First-principles data

CuFePtNi3 (space group #99) | PBEsol+DMFT | long-time d-shell moment in the paramagnet (maximum over sites) 2.400 μB | maximum short-time (τ = 0) d-shell moment 2.692 μB
RbBiTe2 (space group #166) | DFT (LDA) | average electron effective mass 0.13 m_e